We ran DFT (PBE) on molybdenum chromium tungsten boride (Mo₂CrWB₁₆) in P1̄, #2 (remark: doubtful: it includes the strain energy of another functional's geometry) and found that its energy of mixing from MoCrB8 and MoWB8 in the C2/m structure is 5.426 meV/atom.